[vdW-DF3-opt1] RhSc2GeSi (C2/m): density of states within about 0.2 eV of the Fermi level = 0.563 states/eV per atom